La₃TlC (Pm3̄m) was studied in r²SCAN, where its heat of formation equals -0.4 eV per atom.
SmRhBi (Pnma) was studied in r²SCAN (remark: 4f moments left out), where its magnetic moment per atom equals 0.0 μB per atom.
IrPTe (Pmn2₁) was studied in HSE, where its calculated bandgap energy equals 1.0 eV.
Tl7Fe2O2Cl8 (Immm) was studied in r²SCAN, where its magnetic moment per atom equals 0.0 μB per atom.
Y(OH)₂F (Pmmn) was studied in r²SCAN+rVV10, where its V/N equals 10 Å^3/atom.
Within DD-r²SCANH with spin-orbit coupling, Pb2HfTiO6 (P4mm) is found to have a calculated bandgap energy of 3.7 eV.
Within the learned potential PET-MAD, at its own relaxed structure and not DFT's, CsIn₄Cl₅ (C2) is found to have a MLIP-relaxed volume of 33.64 Å^3/atom, an energy of formation from structural optimisation using only a machine-learning force field of -1.202 eV per atom and an energy above hull after MLIP-only relaxation of 64 meV atom⁻¹.
Within r²SCAN, Os₂SbAsTe₂ (P2₁) is found to have a V/N of 21 Å^3/atom.